Computed values

Calculations on a neutral missing Pt atom (site 1 of 3) in rhombohedral Pt₃Hf₂Mg₂ (R3m) (28 atoms per supercell, pure elements as reference) with r2SCAN yield a formation enthalpy of 4.10 eV.
With PBEsol, we obtain for Mo substituting for In in CuInTe2 (I-42d) (1 in 8) a substitution energy E_sub of 2.72 eV.